{"compound": "Heusler YCu₂In", "space_group": "Fm3̄m", "system": "(110) surface plane, film thickness 4.6 Å", "method": "HISS", "calculated energy gap [eV]": 0.00}
{"compound": "Sc4PdNi2Cu", "space_group": "R-3m", "system": "Cd substituting for Pd, 1 in 4", "method": "PBEsol", "average DOS within approximately ±0.4 eV of the Fermi level [states/eV per atom]": 0.728}
{"compound": "indium gallium zinc oxide", "space_group": "R3m", "method": "HSE06", "cell length a [Å]": 3.310, "c-axis lattice parameter [Å]": 25.79}
{"compound": "CaMg₂Au₂", "space_group": "I4/mmm", "system": "Hf on the Ca site, 1-in-5 replacement", "method": "HSE06", "energy of substitution [eV]": 1.78}
{"compound": "Ir₂RhCo₃", "space_group": "P3m1", "system": "(112̄0) surface plane, film thickness 6.6 Å", "method": "HSE06", "total magnetic moment per atom [μB/atom]": 1.23}
{"compound": "Cd₂HgO₃", "space_group": "R3̄m", "system": "(112̄0) surface plane, film thickness 6.8 Å", "method": "vdW-DF2", "E_vac − E_CBM [eV]": 4.89}
{"compound": "NiCu3", "space_group": "I4/mmm", "system": "(100) surface, 5.3 Å film", "method": "r2SCAN+rVV10", "average DOS within approximately ±0.2 eV of the Fermi level [states/eV per atom]": 0.619}
{"compound": "Ta₄Cr", "space_group": "I4/m", "system": "(100) surface plane, film thickness 10.8 Å", "method": "SCAN+rVV10", "average DOS within approximately ±0.2 eV of the Fermi level [states/eV per atom]": 1.100}
{"compound": "Mg₂Cd₂Hg₄TeSe₇", "space_group": "I4mm", "method": "mBEEF", "remark": "doubtful: it includes the strain energy of another functional's geometry", "formation energy from the elements [eV atom⁻¹]": -0.36}
{"compound": "ScIn₆GaN₈", "space_group": "Pm", "system": "neutral antisite Ga on the In sublattice (site 5 of 6), 32 atoms per supercell, pure elements as reference", "method": "r2SCAN+D3(BJ)", "remark": "doubtful: it includes the strain energy of another functional's geometry", "formation energy E_f [eV]": -0.75}
{"compound": "IrCu₈", "space_group": "I4/mmm", "system": "neutral C interstitial, iridium-rich, 27 atoms/cell", "method": "MACE-MPA-0 (machine-learned potential)", "formation energy E_f [eV]": 1.05}
{"compound": "Pb₄SnSSe₄", "space_group": "R3m", "system": "(112̄0) surface plane, film thickness 4.3 Å", "method": "revTPSS", "calculated minimum direct band gap [eV]": 1.554}